In4GaP5 [Imm2] was studied in PET-OMAD-S+D3(BJ) (machine-learned potential), where its lowest zone-centre optic mode frequency (negative when imaginary) equals 52.97 cm^-1, its average lattice thermal conductivity at 300 K equals 28.25 W/m-K and its Tr(κL)/3 at 300 K with zero isotopic mass variance equals 28.53 W/m-K.
SrBaO4 [C2/m] was studied in PBEsol+D3(BJ) (remark: doubtful: it includes the strain energy of another functional's geometry), where its E_form equals -2.11 eV per atom.
Within MS2, FeIr2Cd3 [P4/mmm] (remark: not the ground state; doubtful: it includes the strain energy of another functional's geometry) is found to have an E_form of 0.34 eV per atom.
TiTaMnNi [F-43m] (ε_biax = +1% in the (001) plane, all other strains zero) was studied in GGA-PBEsol (remark: without LO-TO splitting), where its highest Γ-point phonon frequency equals 253 cm^-1.
Within r2SCAN meta-GGA, CsAuCaTe2 [Cmme] is found to have a calculated minimum vertical band gap of 2.175 eV.
Ga5N4As [Imm2] was studied in PET-MAD-S 1.6 (machine-learned potential), where its average volume per atom equals 13.1 Å³ per atom.
Within GGA-PBEsol, zinc selenide [P42/mnm] is found to have an E_form of -0.62 eV per atom. In the lab, ZnSe (F-43m) shows a formation enthalpy of -163 kJ/mol (298 K).
Within rVV10, Sn3TeS3Se2 [Cm] is found to have a bulk elastic modulus of 34 GPa.
Within LAK, Ti2FeIr2PdAl2 [P-4m2] ((001) in-plane biaxial strain of +2%) is found to have a near-Fermi-level density of states (DOS, window half-width ≈ 0.2 eV) of 0.444 states/eV per atom, a spin polarisation of the electronic states near the Fermi level of 16.95 % and a maximum local spin moment of 1.861 Bohr magnetons.
nickel tantalate [C2/m] was studied in vdW-DF (remark: doubtful), where its direction-averaged hole mass mh (harmonic mean) equals 1.669 m0.
InGa2AlSb4 [Amm2] (-3% biaxial strain in the (100) plane) was studied in r2SCAN meta-GGA, where its longest Al–neighbour distance in the first coordination sphere equals 2.692 Å and its lattice strain perpendicular to the (100) planes equals 2.093 %.
MoNb2Al9 [Fmmm] was studied in GGA-PBEsol, where its near-Fermi-level density of states (DOS, window half-width ≈ 0.4 eV) equals 0.333 states/eV per atom, its polycrystalline shear modulus in the Voigt-Reuss-Hill approximation equals 98.99 GPa, its Young's modulus (Voigt–Reuss–Hill average) equals 239.6 GPa, its Poisson's ratio (Hill) equals 0.210, its longitudinal wave velocity of the polycrystalline aggregate equals 7.556 km s⁻¹ and its vt (polycrystal) equals 4.577 km s⁻¹.
AlB2-type ScB2 [P6/mmm] was studied in GGA-PBEsol, where its near-Fermi-level density of states (DOS, window half-width ≈ 0.4 eV) equals 0.295 states/eV per atom, its ħω_p (directional average) equals 5.664 eV, its intraband plasma energy for polarisation parallel to the basal plane equals 5.789 eV, its ħω_p,c equals 5.406 eV, its direction-averaged ρλ equals 9.666 10⁻¹⁶ Ω m² and its ab-plane ρ × λ equals 9.163 10⁻¹⁶ Ω m².
Within GGA-PBEsol, Ta3Sb [Pm-3m] is found to have a ħω_p (directional average) of 2.588 eV and a direction-averaged ρλ of 36.06 10⁻¹⁶ Ω m².
MgSc2Se [R-3m] was studied in HSE06 hybrid DFT, where its E_form equals -0.85 eV per atom.
aluminum monoxycarbide [P-4m2] ((001) in-plane biaxial strain of +2%) was studied in r2SCAN meta-GGA, where its average volume per atom equals 11.2 Å³ per atom.
Within HSE12s, PtPd2 [P-3m1] ((0001) in-plane biaxial strain of +1%) is found to have an average volume per atom of 15.0 Å³ per atom.
K2NiF4-type rubidium tetrafluorozincate was studied in HSE06 hybrid DFT, where its calculated electronic band gap equals 6.72 eV.
Within GFN1-xTB (tight binding), 3R-molybdenum diselenide (remark: doubtful: it relaxed to a cell whose proportions differ from the given one's by over 8%) is found to have a calculated minimum vertical band gap of 1.204 eV. Experimentally, MoSe2 (P63/mmc) has a smallest direct gap of 1.57 eV (300 K, A exciton transition energy, exciton binding not added).
Hf2PtNiGe2 [P-4m2] was studied in DFT-LDA (remark: doubtful: the gap is so narrow that the bands may be inverted), where its effective mass of electrons equals 0.66 m0.
MgBeO2 [Cm] was studied in PET-OMAD-S (machine-learned potential), where its vt (polycrystal) equals 3.903 km s⁻¹ and its Debye temperature (elastic) equals 622.9 K.
Within MACE-MPA-0 (machine-learned potential), NbNiSn [F-43m] is found to have an E_form of -0.28 eV per atom.
Within PET-MAD-S 1.6 (machine-learned potential), MgZn2SeTe2 [P3m1] (remark: without LO-TO splitting) is found to have a highest Γ-point phonon frequency of 296 cm^-1.
Within DFT-LDA, Ba2CaNbSe6 [C2/m] (remark: doubtful: it includes the strain energy of another functional's geometry) is found to have an E_form of -1.37 eV per atom.